Calculated properties

| Crystal | System | Functional | Hirshfeld spin population per CH2 group (minimum value) | Highest CH2 group spin population (Hirshfeld) |
|---|---|---|---|---|
| gaseous cyclohexanone⁺ | doublet, cation of: cyclohexanone | ωB97X-D3(BJ) | 0.00 | 0.13 |